Simulation summary

MgTiO3 (P-1), neutral O vacancy (V_O) (next to 2 Mg and 2 Ti), 30-atom host supercell
functional: DD-RSH-CAM
calculated widest gap near the Fermi level: 3.909 eV
calculated gap between filled and empty levels: 3.723 eV
experiment: undoped MgTiO3 (geikielite, R-3): band gap = 3.7 eV

BaAuGe (P213)
functional: BLYP
density of states within about 0.4 eV of the Fermi level: 0.475 states/eV per atom

Sr3As2 (P-3m1), (0001) surface plane, 6.7 Å thick film
functional: r2SCAN meta-GGA
surface energy: 0.4 J/m2

AgCd2AlO4 (I-42m), (100) surface, 5.1 Å film
functional: HSE06 hybrid DFT
electron affinity: 5.0 eV

AlN (F-43m), Te-on-Al substitution (Te_Al), 1 out of 27
functional: DFT (PBEsol)
substitution energy: 8.5 eV

Y3RhAl3Sn2 (P-62m), (10-10) surface, 12.4 Å film
functional: DFT (PBEsol)
surface energy: 1.2 J/m2

Ir2Ni3Pt9Ag2 (I4/mmm)
functional: DFT (PBEsol)
remark: doubtful
magnetic moment: 0.2 μB/atom

Co2PtSi2, (100)-oriented slab, film thickness ~13 Å, plane indexed on the ordered lattice, Ir replacing the outermost Co atoms
functional: HISS
calculated band gap: 0.0 eV

Au13Ag3 (Amm2), Cu substituting for Ag (next to 2 Ag and 10 Au), 1 in 6
functional: optB88-vdW
remark: doubtful
density of states within about 0.4 eV of the Fermi level: 0.270 states/eV per atom

Pt2AgZn2, (100)-oriented slab, film thickness ~7 Å, plane indexed on the ordered lattice, Ni replacing the outermost Pt atoms
functional: MVS
calculated band gap: 0.0 eV

In3Ga5Se8 (P3m1), Sn-on-Ga substitution (Sn_Ga) (site 4 of 5), 1 out of 15
functional: r²SCAN+D3(BJ)
lattice constant a: 3.877 Å
lattice constant c: 32.80 Å
mean distance from the doped site to its 4 nearest neighbours: 2.716 Å
change in volume per atom: 1.311 %

Mg2Si3O8 (C2/m)
functional: PBEsol+D3(BJ)
electron effective mass: 0.41 m_e

Sr2InSn (P21/m), La-on-Sr substitution (La_Sr) (next to 4 In and 3 Sn), 1 out of 16
functional: SOGGA
remark: doubtful: it includes the strain energy of another functional's geometry
substitution energy: -0.1 eV

Hf4SnAsN2 (P-6m2)
functional: r2SCAN meta-GGA
remark: doubtful
density of states within about 0.4 eV of the Fermi level: 0.359 states/eV per atom

USi2 (I41/amd), (100) surface plane, 5.8 Å thick film
functional: r²SCAN+SOC
work function: 3.7 eV
experiment: USi2 (phase not stated): work function = 3 eV (thermionic emission)

Hf2TaGe2 (P4/mbm), (100) surface plane, 10.3 Å thick film
functional: r2SCAN meta-GGA
calculated band gap: 0.0 eV